Computed values

When O trapped at a vacancy of N in Ta4N5 [I4/m] (the lowest of the inequivalent N sites, O next to 5 Ta and 1 N) is calculated with DFT (r2SCAN) (remark: not checked against measurements), the binding energy of interstitial O to the vacancy (positive if they attract, without zero-point energy) is 4.81 eV and the binding energy of interstitial O to the vacancy (positive if they attract, with zero-point energy) is 4.85 eV.